First-principles data

HSE06 run on KBiSeTe [R3m], Cl substituting for Se, 1 in 7 (remark: doubtful) finished: substitution energy = -0.31 eV
PBEsol run on TlBr2I [P63/mmc, hexagonal], S-on-I substitution, 1 out of 8 finished: substitution energy = 1.96 eV
PET-OMat-S (machine-learned potential) run on Zr2PtSi2 [P4/mbm], Ir substituting for Pt, 1 in 6 finished: substitution energy = -0.05 eV
r2SCAN run on Ca3Au2Ga7 [C2/m, monoclinic], Sc-on-Ca substitution (16-fold site), 1 out of 9 finished: substitution energy = -0.04 eV
HSE06 run on Ba2RhAgN [P4/mmm, tetragonal], Au-on-Ag substitution, 1 out of 6 finished: substitution energy = -0.90 eV
vdW-DF-C09 run on In2S3 [R-3c, rhombohedral], Cu-on-In substitution, 1 out of 12 (remark: doubtful: it includes the strain energy of another functional's geometry) finished: substitution energy = 2.52 eV
PET-MAD-S 1.6 (machine-learned potential) run on BaYP2O8 [P-3m1, trigonal], S-on-P substitution, 1 out of 6 finished: substitution energy = 1.11 eV
HSE06 run on Ba3Al5 [P63/mmc], In substituting for Al (3-fold site), 1 in 20 finished: substitution energy = -0.41 eV
WC run on ZrPdSi [Pnma, orthorhombic], Sc-on-Zr substitution, 1 out of 8 (remark: doubtful: it includes the strain energy of another functional's geometry) finished: substitution energy = 0.14 eV
PBEsol run on ScTi2Ru3 [P4/mmm], Ni substituting for Ru (next to 6 Ru and 8 Ti), 1 in 12 finished: substitution energy = 0.54 eV
N12 run on Sc2Cu3Ga [R-3m, rhombohedral], Al-on-Ga substitution, 1 out of 4 finished: substitution energy = 0.23 eV
HSE06 run on Ti4NbAl11 [P4mm, tetragonal], Ta-on-Nb substitution, 1 out of 4 (remark: doubtful: it includes the strain energy of another functional's geometry) finished: substitution energy = 0.25 eV
r²SCAN+D3(BJ) run on H6AsNO4 [I-42d, tetragonal], Sn-on-As substitution, 1 out of 4 (remark: doubtful: it includes the strain energy of another functional's geometry) finished: substitution energy = 2.13 eV
HSE06 run on Au2ZnAt4 [P-42m, tetragonal], In-on-Zn substitution, 1 out of 4 finished: substitution energy = 0.87 eV
vdW-DF3-opt2 run on Ti2V3C4 [C2/m], W substituting for V (5-fold site), 1 in 9 (remark: doubtful: it includes the strain energy of another functional's geometry) finished: substitution energy = 0.87 eV
r2SCAN run on Cd4SeTe3 [Pc, monoclinic], Bi-on-Te substitution (site 2 of 3), 1 out of 12 finished: substitution energy = 2.01 eV
PBEsol run on VRh2Ga [P4/mmm, tetragonal], Cu-on-Rh substitution, 1 out of 16 finished: substitution energy = 1.12 eV
PBEsol run on Ba3Tb2O5Cl2 [I4/mmm, tetragonal], Br-on-Cl substitution, 1 out of 4 (remark: doubtful: the run may have ended in a false, metastable or unconverged electronic or spin state) finished: substitution energy = 0.57 eV
r²SCAN+D3(BJ) run on SrCuF4 [I4/mcm, tetragonal], Cl-on-F substitution, 1 out of 16 finished: substitution energy = 2.27 eV
SevenNet-l3i5+D3(BJ) (machine-learned potential) run on Ca2BeN2 [I4/mmm], O substituting for N, 1 in 10 finished: substitution energy = -3.63 eV
PET-OMat-S (machine-learned potential) run on AlB2-type YB2 [P6/mmm, hexagonal], Pb-on-Y substitution, 1 out of 8 finished: substitution energy = 3.82 eV
MACE-MPA-0 (machine-learned potential) run on Pt3Al [Pm-3m], Cr substituting for Al, 1 in 8 finished: substitution energy = 1.75 eV
r²SCAN+SOC run on Y10Ga3Bi3 [P-62m, hexagonal], Sc-on-Y substitution (next to 3 Bi, 2 Ga and 10 Y), 1 out of 20 (remark: doubtful: it includes the strain energy of another functional's geometry) finished: substitution energy = 0.32 eV
PBEsol run on Y5ZrN6 [C2/m, monoclinic], O-on-N substitution (site 1 of 2), 1 out of 18 finished: substitution energy = -2.63 eV